Simulation summary

r²SCAN gives BaBi₂ (No. 11) a min. NN distance for Bi of 3.086 Å.